{"formula": "monoclinic CdMn5S6", "sg": "C2/m", "xc": "MACE-MPA-0 (machine-learned potential)", "remark": "not the ground state", "volume [Å³/atom]": 18.2}